{"formula": "ScInAl2N4", "sg": "R-3m, rhombohedral", "case": "P_N defect (site 4 of 5), with 3.12% phosphorus", "xc": "DFT-r2SCAN", "unit-cell edge length a [angstrom]": 3.081, "c [angstrom]": 60.48, "⟨dNN⟩ (dopant site, 6-fold coordination) [angstrom]": 2.318, "relative change in volume per atom [%]": 2.378}
{"formula": "SnGe7", "sg": "P-4m2, tetragonal", "case": "Ga_Sn defect, on 1 of 4 sublattice sites", "xc": "DFT-r2SCAN", "unit-cell edge length a [angstrom]": 4.062, "c [angstrom]": 11.59, "⟨dNN⟩ (dopant site, 4-fold coordination) [angstrom]": 2.449, "relative change in volume per atom [%]": -1.709}
{"formula": "La3Ru2Zn9", "sg": "C2/m, monoclinic", "xc": "DFT-r2SCAN", "unit-cell edge length a [angstrom]": 13.12, "b [angstrom]": 9.630, "c [angstrom]": 4.433}
{"formula": "HfSTe", "sg": "P21/m, monoclinic", "xc": "r²SCAN+D3(BJ)", "unit-cell edge length a [angstrom]": 6.558, "b [angstrom]": 3.809, "c [angstrom]": 6.692}
{"formula": "MnFe4Ni15", "sg": "P4/mmm", "case": "Mo substituting for Fe (site 1 of 2), 12.5% Mo", "xc": "DFT-r2SCAN", "unit-cell edge length a [angstrom]": 3.530, "c [angstrom]": 17.67, "⟨dNN⟩ (dopant site, 12-fold coordination) [angstrom]": 2.513, "relative change in volume per atom [%]": 0.927}
{"formula": "TiTe4", "sg": "P4/mcc, tetragonal", "xc": "DFT-r2SCAN", "unit-cell edge length a [angstrom]": 6.526, "c [angstrom]": 7.109, "density ρ [g cm⁻³]": 6.123, "average nearest-neighbour interatomic distance [angstrom]": 2.893, "minimum interatomic distance [angstrom]": 2.893}
{"formula": "HfZrCS", "sg": "P-3m1, trigonal", "case": "Se_S defect, on 1 of 8 sublattice sites", "xc": "DFT-r2SCAN", "unit-cell edge length a [angstrom]": 3.410, "c [angstrom]": 12.16, "⟨dNN⟩ (dopant site, 6-fold coordination) [angstrom]": 2.724, "relative change in volume per atom [%]": 0.842}
{"formula": "OsHCl6", "sg": "C2/m", "case": "Tc substituting for Os, 1 in 4", "xc": "r²SCAN+rVV10", "unit-cell edge length a [angstrom]": 6.168, "b [angstrom]": 10.47, "c [angstrom]": 6.058, "⟨dNN⟩ (dopant site, 6-fold coordination) [angstrom]": 2.323, "relative change in volume per atom [%]": 0.200}
{"formula": "Hf2ZrCo3", "sg": "P4/mmm, tetragonal", "case": "Ir_Co defect (14-fold site), on 1 of 12 sublattice sites", "xc": "DFT-r2SCAN", "unit-cell edge length a [angstrom]": 3.190, "c [angstrom]": 9.589, "⟨dNN⟩ (dopant site, 14-fold coordination) [angstrom]": 2.969, "relative change in volume per atom [%]": 0.919}
{"formula": "Ag2CuPS4", "sg": "I-4, tetragonal", "case": "Ge_P defect, on 1 of 4 sublattice sites", "xc": "DFT-r2SCAN", "unit-cell edge length a [angstrom]": 5.634, "c [angstrom]": 10.14, "⟨dNN⟩ (dopant site, 4-fold coordination) [angstrom]": 2.221, "relative change in volume per atom [%]": 1.277}
{"formula": "Ag6Al", "sg": "C2/m", "xc": "DFT-r2SCAN", "unit-cell edge length a [angstrom]": 9.056, "b [angstrom]": 4.117, "c [angstrom]": 6.425, "density ρ [g cm⁻³]": 9.445, "average nearest-neighbour interatomic distance [angstrom]": 2.835, "cell angle beta (conventional cell) [deg]": 98.31}
{"formula": "Zn3Se2Te", "sg": "I-4m2, tetragonal", "case": "As_Se defect, on 1 of 10 sublattice sites", "xc": "DFT-r2SCAN", "unit-cell edge length a [angstrom]": 4.119, "c [angstrom]": 17.36, "⟨dNN⟩ (dopant site, 4-fold coordination) [angstrom]": 2.402, "relative change in volume per atom [%]": -0.243}
{"formula": "TaMo2", "sg": "I4/mmm, tetragonal", "xc": "DFT-r2SCAN", "unit-cell edge length a [angstrom]": 3.189, "c [angstrom]": 9.625}
{"formula": "CaCuBi", "case": "(110) film, about 9 Å thick", "xc": "DFT-PBEsol", "unit-cell edge length a [angstrom]": 4.651, "b [angstrom]": 6.578, "average nearest-neighbour interatomic distance [angstrom]": 2.766, "z_max − z_min of the atomic positions [angstrom]": 7.159}
{"formula": "FePd9Sn2", "sg": "P4/mmm, tetragonal", "xc": "DFT-PBEsol", "unit-cell edge length a [angstrom]": 3.937, "c [angstrom]": 11.72}
{"formula": "CrRh", "sg": "P4/mmm, tetragonal", "case": "Co_Rh defect, on 1 of 16 sublattice sites", "xc": "DFT-r2SCAN", "unit-cell edge length a [angstrom]": 2.618, "c [angstrom]": 3.645, "⟨dNN⟩ (dopant site, 12-fold coordination) [angstrom]": 2.548, "relative change in volume per atom [%]": -0.892}